Computed values

Compound, Space group, System, Method, Remark, Formation energy from the elements [eV atom⁻¹]
TiGe2O6, C222, -, DFT-LDA, -, -2.28
H4 Lu3 O4 Sc1 Se4, "Cm, No. 8", -, BEEF-vdW, doubtful: it includes the strain energy of another functional's geometry, -1.86
Mo7 Nb2 Ta1 W1, "Cm, No. 8", -, MACE-MPA-0 (machine-learned potential), -, -0.09
Au1 Cu2 La1, "Cmcm, No. 63", -, PET-OMat-S (machine-learned potential), -, -0.35
Au1 Y3 Zn2, "P-3m1, No. 164", -, mBEEF, doubtful: it includes the strain energy of another functional's geometry, -0.63
Al2 Ca1 Te4, "I422, No. 97", -, r²SCAN, -, -0.91
O6 Ru1 Sn1 Sr2, "C2/m, No. 12", -, SevenNet-l3i5 (machine-learned potential), -, -1.96
ZnMoF6, C2/m, "sheet, 1 layer", r2SCAN+rVV10, -, -2.56
C6 Mo1 Ta4 V1, "C2/m, No. 12", -, SG4, doubtful: it includes the strain energy of another functional's geometry, -0.51
K4NiO4, C2/m, -, r²SCAN, -, -1.28
Co5 Cu2 Ru1, "P-6m2, No. 187", -, SOGGA, doubtful: it includes the strain energy of another functional's geometry, 0.15
Zr2PtGe, P21/m, -, r²SCAN, -, -1.02